First-principles data

formula; space group; method; result
C15H12Cl2N2; P-1; HSE06; "calculated direct gap E_g^dir 4.09 eV; calculated E_gap with SO coupling 4.01 eV"
UPS; P4/nmm; r²SCAN; occupied S 3p band center relative to the Fermi level -3.99 eV
Sn7Ti3O20; Cmmm; r2SCAN shifted to the HSE06 gap; "index of refraction along a at a wavelength of 589 nm 2.08; RI at 589 nm (along b) 2.07; real part of the refractive index for E ∥ c at 589 nm 2.19"
PtRhCoV; Pmmm; r²SCAN; magnetic moment per atom 0.20 μ_B/atom
Sn2In3Rh6B2; P-62m; r²SCAN; "average Bader volume of Rh 17.4 Å3; average Bader volume of In 16.8 Å3; average Bader volume of Sn 20.6 Å3; average Bader volume of B 6.9 Å3"
La2Pd3Zn4Al; P-4m2; r²SCAN; "400–700 nm absorption cross section per volume of a sphere in water in the small-particle limit 24 μm²/μm³; 700–1350 nm absorption cross section per volume of a sphere in water in the small-particle limit 4.4 μm²/μm³"
ZrSmF7; P2_1/c; r²SCAN; effective mass of electrons 9.30 m₀
PdRhTi; P6_3/mmc; r²SCAN; "minimum titanium–rhodium bond distance d_min 2.52 Å; shortest Pd–Pd distance 2.68 Å"